[r²SCAN with independent particles and HSE06's gap, at 589 nm] PrOS (Cmce), gap: HSE06, wavelength: 589, thickness: 500 (remark: 4f levels left out): n at 589 nm (for ħω < direct Eg) = 2.37, optical birefringence at λ = 589 nm (provided ħω is below the direct bandgap) = 0.273
[r²SCAN+rVV10 with independent particles and HSE06's gap, at 589 nm] wurtzite-stannite MgCu2SiSe4, gap: HSE06, wavelength: 589, thickness: 500: n at 589 nm (for ħω < direct Eg) = 2.80, optical birefringence at λ = 589 nm (provided ħω is below the direct bandgap) = 0.078
[r²SCAN with independent particles and HSE06's gap, at 589 nm] Ba3Mo2O9 (R-3c), gap: HSE06, wavelength: 589, thickness: 500: n at 589 nm (for ħω < direct Eg) = 2.15, optical birefringence at λ = 589 nm (provided ħω is below the direct bandgap) = 0.130
[r²SCAN with independent particles and HSE06's gap, at 589 nm] Al7Ge8SbO28 (P1), gap: HSE06, wavelength: 589, thickness: 500: n at 589 nm (for ħω < direct Eg) = 1.77, optical birefringence at λ = 589 nm (provided ħω is below the direct bandgap) = 0.045
[r²SCAN with independent particles and B3LYP's gap, at 589 nm] ordered CuAlSe1.5S0.5 (C2), gap: own, wavelength: 589, thickness: 500: n at 589 nm (for ħω < direct Eg) = 2.53, optical birefringence at λ = 589 nm (provided ħω is below the direct bandgap) = 0.038
[r²SCAN with independent particles and HSE06's gap, at 589 nm] cubic In2O3, gap: HSE06, wavelength: 589, thickness: 500: n at 589 nm (for ħω < direct Eg) = 2.05, optical birefringence at λ = 589 nm (provided ħω is below the direct bandgap) = 0.000
[r²SCAN with independent particles and G0W0's gap, at 589 nm] HfSnO4 (Cmmm), gap: G0W0, wavelength: 589, thickness: 500: n at 589 nm (for ħω < direct Eg) = 1.96, optical birefringence at λ = 589 nm (provided ħω is below the direct bandgap) = 0.103
[r²SCAN+U+rVV10 with independent particles and HSE06's gap, at 589 nm] CrMo7Br16Cl8 (Cm), gap: HSE06, wavelength: 589, thickness: 500: n at 589 nm (for ħω < direct Eg) = 2.21, optical birefringence at λ = 589 nm (provided ħω is below the direct bandgap) = 0.246